Computed values

## gaseous Ni(CO)3(NH3), name: amminetricarbonylnickel
ωB97X-D3(BJ) results
Hirshfeld partial charge on nickel: -0.07 e
Hirshfeld charge on each CO ligand: -0.06 e
Hirshfeld charge on the NH3 ligand: 0.24 e